r2SCAN run on Sc2Cu4Ga3Al in P-4m2, #115 finished: energy width ΔE of the hyperbolic window = 0.00 eV, mean interband ε″ (800–2500 nm) = 30
r2SCAN run on Sc5Pd4Cu in P4/mmm, #123 finished: energy width ΔE of the hyperbolic window = 0.00 eV, mean interband ε″ (800–2500 nm) = 15
r2SCAN run on Co2AuSi4 in R-3m, #166 finished: energy width ΔE of the hyperbolic window = 0.15 eV, mean interband ε″ (800–2500 nm) = 17
r2SCAN run on Nb6MoCr in I4/mmm, #139 finished: energy width ΔE of the hyperbolic window = 0.00 eV, mean interband ε″ (800–2500 nm) = 46
r2SCAN run on Y5Mg4Ru4 in I4/m, #87 finished: energy width ΔE of the hyperbolic window = 0.00 eV, mean interband ε″ (800–2500 nm) = 42
r2SCAN run on La9Al3O2 in P-3m1, #164 finished: energy width ΔE of the hyperbolic window = 0.00 eV, mean interband ε″ (800–2500 nm) = 30
r2SCAN run on Ca3Ag2Au2 in Cmmm, #65 finished: energy width ΔE of the hyperbolic window = 0.00 eV, mean interband ε″ (800–2500 nm) = 24
r2SCAN run on SrIn6 in P4/nbm, #125 finished: energy width ΔE of the hyperbolic window = 0.00 eV, mean interband ε″ (800–2500 nm) = 45
r2SCAN run on Ir2PdZn6 in P-31m, #162 finished: energy width ΔE of the hyperbolic window = 0.00 eV, mean interband ε″ (800–2500 nm) = 36
r2SCAN run on SrMg3Ag2 in P6/mmm finished: energy width ΔE of the hyperbolic window = 0.00 eV, mean interband ε″ (800–2500 nm) = 37
r2SCAN run on La2MgAl3 in R-3m, #166 finished: energy width ΔE of the hyperbolic window = 0.00 eV, mean interband ε″ (800–2500 nm) = 46
r2SCAN+rVV10 run on La4GeSbSe2 in P2/m, #10 finished: energy width ΔE of the hyperbolic window = 0.00 eV, mean interband ε″ (800–2500 nm) = 4.1
r2SCAN run on Mg3IrPd2Ga3 in P-62m, #189 finished: energy width ΔE of the hyperbolic window = 0.00 eV, mean interband ε″ (800–2500 nm) = 37
r2SCAN run on Mg3RhIr2Ga3 in P-62m, #189 finished: energy width ΔE of the hyperbolic window = 0.00 eV, mean interband ε″ (800–2500 nm) = 28
r2SCAN run on Sc2Rh5P2 in P4/mmm finished: energy width ΔE of the hyperbolic window = 0.00 eV, mean interband ε″ (800–2500 nm) = 42
r2SCAN run on Y2MgIr3Ga4 in P-4m2, #115 finished: energy width ΔE of the hyperbolic window = 0.00 eV, mean interband ε″ (800–2500 nm) = 43
r2SCAN run on MgZr4Rh in P4/mmm finished: energy width ΔE of the hyperbolic window = 0.00 eV, mean interband ε″ (800–2500 nm) = 43
r2SCAN run on YGe2 in Cmcm, #63 finished: energy width ΔE of the hyperbolic window = 0.00 eV, mean interband ε″ (800–2500 nm) = 27
r2SCAN run on Sc2Mg2Ag2AuIn in P-4m2, #115 finished: energy width ΔE of the hyperbolic window = 0.00 eV, mean interband ε″ (800–2500 nm) = 38
r2SCAN run on Ca2Mg4Zn3 in C2/m, #12 finished: energy width ΔE of the hyperbolic window = 0.00 eV, mean interband ε″ (800–2500 nm) = 52
r2SCAN run on Ba2Au4In3Ge in P-4m2, #115 finished: energy width ΔE of the hyperbolic window = 0.00 eV, mean interband ε″ (800–2500 nm) = 42
r2SCAN run on Ca3Zn4In2 in C2/m finished: energy width ΔE of the hyperbolic window = 0.00 eV, mean interband ε″ (800–2500 nm) = 34
r2SCAN run on SrRh2PdGa4 in R-3m, #166 finished: energy width ΔE of the hyperbolic window = 0.00 eV, mean interband ε″ (800–2500 nm) = 32
r2SCAN run on Pd2ZrAl in P4/mmm, #123 finished: energy width ΔE of the hyperbolic window = 0.00 eV, mean interband ε″ (800–2500 nm) = 26
r2SCAN run on SrRhPtGe2 in P4/nmm, #129 finished: energy width ΔE of the hyperbolic window = 0.00 eV, mean interband ε″ (800–2500 nm) = 36
r2SCAN run on Ba4Cu3Ag in Pmm2, #25 finished: energy width ΔE of the hyperbolic window = 0.00 eV, mean interband ε″ (800–2500 nm) = 27
r2SCAN run on CaNbAl11 in C2/m finished: energy width ΔE of the hyperbolic window = 0.00 eV, mean interband ε″ (800–2500 nm) = 63
r2SCAN run on Ti6SiSb2 in P-62m finished: energy width ΔE of the hyperbolic window = 0.00 eV, mean interband ε″ (800–2500 nm) = 42
r2SCAN run on EuPd2Si2 in I4/mmm, #139 finished: energy width ΔE of the hyperbolic window = 0.00 eV, mean interband ε″ (800–2500 nm) = 37
r2SCAN run on CaAu4Ge2 in C2/m finished: energy width ΔE of the hyperbolic window = 0.00 eV, mean interband ε″ (800–2500 nm) = 31
r2SCAN run on ZrNb2 in I4/mmm, #139 finished: energy width ΔE of the hyperbolic window = 0.00 eV, mean interband ε″ (800–2500 nm) = 50
r2SCAN+rVV10 run on Mg2In5Bi5 in C2/m, #12 finished: energy width ΔE of the hyperbolic window = 0.00 eV, mean interband ε″ (800–2500 nm) = 55